Calculated properties

Formula & Space group & Case & Theory & Remark & Result \\
\hline
YGa$_6$ & P4/nbm, tetragonal & (201) face, Ga-terminated, with Ga and YGa$_2$ beneath & r²SCAN & - & surface energy 0.76 J/m² \\
Mo$_{3.75}$V$_{1.25}$Si$_3$ & I4/mcm, tetragonal & configurationally random alloy & r²SCAN & - & volume 13.9 Å³ per atom \\
DyTaO4 & P2/c & (001) surface, ending in O over O and DyTa, from the bulk band edges & HSE06 & 4f levels left out & electron affinity 2.99 eV \\
CaZrSi2O7 & C2 & P on Si's site, in the growth that favours it most & r2SCAN with HSE06 band edges & - & formation energy with Fermi level in mid gap -0.05 eV \\
2H-tungsten disulfide & - & Cl–O complex (Cl$_{\mathrm{S}}$–O$_{\mathrm{S}}$) & r²SCAN & - & transition level above valence band (+1/0) 0.84 eV \\
Lu$_2$CoAl$_3$ & P6$_3$/mmc, hexagonal & (10$\bar{1}$1) face, Lu-terminated, with Lu and Al beneath & r²SCAN & - & work function 3.13 eV \\
α-AgSbS2 & C2/c & (101) surface, ending in half a plane of Ag over S, from the bulk band edges & r²SCAN & - & ionization potential 5.14 eV \\
zinc-blende AlAs & F-43m & Te on As's site next to a vacancy of As & HSE06 & Te_As–v_As can rearrange into a lower defect & binding energy (positive if they attract) (Fermi level at the valence band's top) -0.74 eV; binding energy (positive if they attract) (Fermi level at mid-gap) 0.17 eV; binding energy (positive if they attract) (between neutral defects) 1.54 eV \\
yttrium manganese germanide YMn₂Ge₂ & I4/mmm & (1 0 1) slab, outermost layer Ge, subsurface Mn & r²SCAN & - & tensile surface stress averaged over directions 1.1 N/m \\
Zn$_4$P$_6$N$_{12}$S & I$\bar{4}$3m, cubic & antisite S on the N sublattice & r2SCAN with HSE06 band edges & - & transition level above valence band (+1/-1) 4.17 eV; transition level below conduction band (+1/-1) 1.65 eV \\
Cu$_2$HgSiTe$_3$Se & Cm, monoclinic & Se-site F, at the allowed chemical potentials that minimize its formation energy & r2SCAN+rVV10 with HSE06 band edges & - & formation energy with Fermi level in mid gap 1.67 eV \\
Pb$_2$ZrTiO$_6$ (PZT 50/50) & P4mm, tetragonal & O-site F, Wyckoff 1b, (x, y, z) = (0.5, 0.5, 0.85) & r2SCAN with HSE06 band edges & further charges may be stable & emission width at 300 K (hole capture at charge 0) 0.62 eV \\